Pb2ScBiO6 (Fm-3m) by GGA-PBEsol -> calculated direct band gap 1.997 eV
orthorhombic PbZn2O3 (Immm) by DD-RSH-CAM -> calculated direct band gap 3.250 eV
trigonal LaGeTe3 (P-31m), fixed LaSiTe3 cell by HSE06+D3 -> calculated direct band gap 1.569 eV
triclinic C14H14Cl2N2OZn (P-1), under 1 GPa pressure by r²SCANh -> calculated direct band gap 2.518 eV